Calculated properties

Crystal; Case; Method; Remark; net Ni gain per ALD cycle at a substrate temperature of 200 °C [atoms/nm²]; net Ni gain per ALD cycle at a substrate temperature of 300 °C [atoms/nm²]; net Ni gain per ALD cycle at a substrate temperature of 400 °C [atoms/nm²]
thermal ALD of Ni on Ni(111) using Ni(CH2CHCH2)2 and H2O; doses: 10 Pa for 2 s then 100 Pa for 10 s, with 5 s purges; a mean-field microkinetic model on optB88-vdW//rev-vdW-DF2 (worse than guessing on published processes); "this model missed its lab check; the model has no sink for the precursor's carbon, so any that stays limits growth; unlimited, CVD-like growth from an endless supply of gas, with solid C favoured"; 0.66; 19; 80